First-principles data

Calculations on the reaction Mo(CH2CHCH2)2* → Mo(CH2CHCH2)(CH2CHCH)* + H* on Mo(110) with RPBE//rev-vdW-DF2 (remark: this method puts whole depositions too far uphill) yield a ΔE_rxn (species adsorbed separately) of -0.26 eV.
Calculations on the reaction O-H* + Ru(chd)(CO)3 → O-Ru(CO)3(chd·H)* (Ru(chd)(CO)3 = tricarbonyl(1,3-cyclohexadiene)ruthenium) on Cu2O(100) surface bearing 5.6 bridging OH groups per nm², representing the native oxide of copper (in-plane cell area 1.43 nm²) with rev-vdW-DF2//r2SCAN+rVV10 (remark: not checked against measurements) yield an adsorbed-product state energy with respect to the isolated reactants of 0.17 eV.